Computed values

When Si₂Cl₆ on the bare Ta-terminated θ-TaN(0001) surface (intact molecule, surface coverage 1.12 nm^-2) is calculated with r²SCAN+rVV10 (remark: the surface is metastable, as it has a lower form; at best metastable, as a reacted form is lower in r2SCAN+rVV10), the shortest bond from adsorbate Cl to surface Ta is 2.70 Å, the largest change in Si-Cl bond length on adsorption is 0.035 Å and the largest Si-Si bond length change upon adsorption is 0.002 Å.